Calculated properties

formula; system; functional; remark; result
Ta at the coincidence interface of Cu(111) with Ta-terminated WC-type TaN(0001); one solute per 0.66 nm² of interface, lattice-matched at 4:3 surface cells with a 30° twist, mismatch strain of -0.6% and -0.6% taken up by TaN; DFT-PBEsol; "not checked against measurements; an idealized interface, with no sites tried inside the TaN"; min E_seg vs. substitutional solute in bulk Cu (E_seg < 0: segregation favored) -0.55 eV
Mn-doped Σ9 (221)[1-10] symmetric tilt grain boundary of fcc Cu; replacing copper 0.5 Å from the grain-boundary plane, one solute atom for every 0.77 nm²; DFT-r2SCAN; this method missed its lab check; impurity segregation energy with respect to the substitutional position in bulk Cu (negative = attractive) 0.15 eV